r2SCAN gives cubic Ag₇Cu (Fm3̄m) a mean atomic volume of 16.6 Å³/atom.
r2SCAN gives hexagonal TiAg₂Ga (P6₃/mmc) a mean atomic volume of 17.3 Å³/atom.
PBEsol predicts that orthorhombic BaSrHgP₂ (Cmc2₁) has a mean atomic volume of 27.4 Å³/atom.
MS1 predicts that tetragonal Ba₄CaBi₂O₂ (P4/mmm) has a mean atomic volume of 32.8 Å³/atom.
HSE06 predicts that CaSn2As (P4/mmm) (on the lattice of CaSn2Sb) has a calculated band gap Eg of 0.00 eV.
r2SCAN gives monoclinic Li₂ThSnSe₄ (P2/m) (biaxial ε∥ = -1%, (001) plane) (remark: without LO-TO splitting) a highest Γ-point phonon frequency of 241 1/cm.
MACE-MPA-0 (machine-learned potential) gives monoclinic HfSi₂O₆ (Cm) a bulk modulus of 182 GPa.
HSE06 predicts that LaPdSi (I41md) has a mean atomic volume of 22.3 Å³/atom.